Calculated properties

With r2SCAN, we obtain for Au5 In4 in #12 a volume of 20.5 Å³ per atom.